Computed values

DFT (r2SCAN) gives tetragonal NbPtSi$_2$ (P4/nmm) a ΔE$_f$ of -0.53 eV/atom. PET-OMat-S (machine-learned potential) gives tetragonal SrMg$_2$PtIn (I4mm) a ΔE$_f$ of -0.54 eV/atom. DFT (PBEsol) gives SrSnPbTe3 (Imm2) a ΔE$_f$ of -0.78 eV/atom. DFT (r2SCAN) predicts that rhombohedral KRb2YI6 (potassium rubidium yttrium iodide) (R-3) has a ΔE$_f$ of -1.84 eV/atom. hybrid DFT (HSE06) gives rhombohedral In$_2$B$_2$P$_3$Sb (R3m) (remark: doubtful: it includes the strain energy of another functional's geometry) a ΔE$_f$ of 0.08 eV/atom. DFT (r2SCAN) gives tetragonal WNi$_2$Al$_3$ (P4/mmm) a ΔE$_f$ of -0.43 eV/atom. optB88-vdW gives hexagonal Mo$_4$AlSnC$_2$ (P-6m2) (remark: doubtful: it includes the strain energy of another functional's geometry) a ΔE$_f$ of -0.03 eV/atom. PET-MAD-S 1.6 (machine-learned potential) gives MgCu2SiSe4 (Pmn21) a ΔE$_f$ of -0.64 eV/atom.